DFT results

[GAM] RbCaBrI2 [P21/m]: harmonic mean of the directional hole effective masses = 1.830 mₑ
[PBEsol] Zr2FePtSbAs [Cc] (remark: doubtful): harmonic mean of the directional hole effective masses = 1.130 mₑ
[LDA] HfMoO5 [Pm] (remark: doubtful): harmonic mean of the directional hole effective masses = 2.515 mₑ
[r2SCAN+rVV10] ScSb5Se6Te3 [Cm]: harmonic mean of the directional hole effective masses = 0.287 mₑ
[TPSS] Pt4Ag2Se3S3 [P3m1] (remark: doubtful: the gap is so narrow that the bands may be inverted): harmonic mean of the directional hole effective masses = 0.711 mₑ
[PBEsol] Cs2MgSnTe4 [I-42m]: harmonic mean of the directional hole effective masses = 0.486 mₑ, G_Hill = 8.92 GPa, Young's modulus (Voigt–Reuss–Hill average) = 22.74 GPa, elastic constant C11 = 29.12 GPa, elastic constant C12 = 9.54 GPa
[SCAN] Sn2SiGeS4Se4 [P1] (remark: doubtful): harmonic mean of the directional hole effective masses = 0.570 mₑ
[PBEsol] Mg2CdZn2Se5 [I-4m2]: harmonic mean of the directional hole effective masses = 0.347 mₑ, G_Hill = 19.13 GPa, Young's modulus (Voigt–Reuss–Hill average) = 51.40 GPa, elastic constant C11 = 86.60 GPa, elastic constant C12 = 29.43 GPa
[r2SCAN+rVV10] TiSnPtSe6 [P312], two-dimensional structure, N = 4 layers: harmonic mean of the directional hole effective masses = 0.328 mₑ
[r2SCAN+rVV10] LaScO3 [P21/m] (remark: doubtful): harmonic mean of the directional hole effective masses = 2.227 mₑ
[PBEsol] SrSbVO5 [P-1]: harmonic mean of the directional hole effective masses = 1.615 mₑ
[HLE16] Rb2SrZn2SeS3 [Cm] (remark: doubtful): harmonic mean of the directional hole effective masses = 1.476 mₑ
[TASK] BaBi2O4 [R-3m]: harmonic mean of the directional hole effective masses = 1.219 mₑ
[PBEsol] Ag3Zn6GaB2O12 [I222] (remark: doubtful: the gap is so narrow that the bands may be inverted): harmonic mean of the directional hole effective masses = 3.300 mₑ
[r2SCAN] GaAlPSb [Cm]: harmonic mean of the directional hole effective masses = 0.255 mₑ
[LDA] Pb2CdO2I2 [C2/m], two-dimensional structure, N = 2 layers: harmonic mean of the directional hole effective masses = 1.032 mₑ
[LDA] Y3In3Se5S [Cm]: harmonic mean of the directional hole effective masses = 0.234 mₑ
[TM] GeSeS [Pc]: harmonic mean of the directional hole effective masses = 0.550 mₑ
[PBEsol] Ag4Al3GaS8 [C2] (remark: doubtful: it relaxed to a cell whose proportions differ from the given one's by over 8%): harmonic mean of the directional hole effective masses = 0.595 mₑ, mixing enthalpy with respect to I-42d AgGaS2 and I-42d AgAlS2 = 0.685 meV atom⁻¹
[r2SCAN] Sr2TeSeV4O16 [C2/m] (remark: doubtful): harmonic mean of the directional hole effective masses = 2.510 mₑ
[r2SCAN] Ba2InGaO5 [Cm]: harmonic mean of the directional hole effective masses = 3.283 mₑ, mixing enthalpy with respect to C2/m Ba2In2O5 and C2/m Ba2Ga2O5 = 18.15 meV atom⁻¹
[r2SCAN] Mn2SnF6 [P-31m] (remark: doubtful: two programs disagree under PBEsol): harmonic mean of the directional hole effective masses = 2.599 mₑ
[rev-vdW-DF2] Hf2Te3SCl4 [Cm]: harmonic mean of the directional hole effective masses = 0.681 mₑ, median optical transition energy = 2.897 eV, mixing enthalpy with respect to C2/m HfS2Cl2 and C2/m HfTe2Cl2 = -10.33 meV atom⁻¹
[LDA] Al5NAs4 [Cm] (remark: doubtful): harmonic mean of the directional hole effective masses = 0.451 mₑ